RPA@r2SCAN run on PV [I4_1md] finished: total energy with respect to the NiAs structure type = -6.99 meV atom⁻¹
AM05 run on wurtzite MgSe [P63mc] (remark: doubtful: it includes the strain energy of another functional's geometry) finished: total energy with respect to the NiAs structure type = 16.99 meV atom⁻¹